H_i near the SiO$_{2}$/Si$_{0.75}$Ge$_{0.25}$(001) interface, Si$_{0.75}$Ge$_{0.25}$ coherently strained to Si (0.9 Å into the amorphous SiO2 from interface 2, bonded to 1 O at charge +1, bonded to 1 Si at charge -1) was studied in TASK (remark: one site in one model; shallow levels aren't counted; its rebonding leaves an atom further out short of a bond; a lower state of another sort isn't counted), where its stable charge with the Fermi level at the VBM of Si0.75Ge0.25 equals 1 e and its stable charge with the Fermi level at the CBM of Si0.75Ge0.25 equals -1 e. Cu on Si's site near the interface of pseudomorphic Si0.75Ge0.25 on Si(001) (2.0 Å into the Si from interface 1, at a site bonded to 4 Si) was studied in TASK (remark: one site in one model; shallow levels aren't counted), where its stable charge with the Fermi level at the VBM of Si0.75Ge0.25 equals 0.00 e and its stable charge with the Fermi level at the CBM of Si0.75Ge0.25 equals -2 e.